Sc3Y2N5 (space group Immm) by PBEsol -> wavenumber of the lowest-lying optical phonon at the Brillouin zone centre (negative if imaginary) 102.1 cm^-1
PbSi4C5 (space group R3m) by GFN1-xTB (tight binding) -> wavenumber of the lowest-lying optical phonon at the Brillouin zone centre (negative if imaginary) 80.08 cm^-1
La2BAlO6 (space group P4/mmm) by PET-OMat-S (machine-learned potential) -> wavenumber of the lowest-lying optical phonon at the Brillouin zone centre (negative if imaginary) -739.2 cm^-1
niobium disulphide, free-standing 2D crystal, +2% biaxial strain in its plane by PBEsol -> wavenumber of the lowest-lying optical phonon at the Brillouin zone centre (negative if imaginary) 206.1 cm^-1
ReSTe (space group F-43m) by r2SCAN -> wavenumber of the lowest-lying optical phonon at the Brillouin zone centre (negative if imaginary) 91.78 cm^-1
AlGa2Sb3 (space group I-4m2), -1% biaxial strain in the (001) plane by PBEsol -> wavenumber of the lowest-lying optical phonon at the Brillouin zone centre (negative if imaginary) 47.88 cm^-1
Al4P3As (space group Cm) by PBEsol -> wavenumber of the lowest-lying optical phonon at the Brillouin zone centre (negative if imaginary) 86.58 cm^-1, ε∞ (isotropic average) 8.598, long-wavelength refractive index n∞ averaged over polarisation directions 2.932
WTi (space group P21/m), +1% biaxial strain in the (001) plane by r2SCAN -> wavenumber of the lowest-lying optical phonon at the Brillouin zone centre (negative if imaginary) 134.2 cm^-1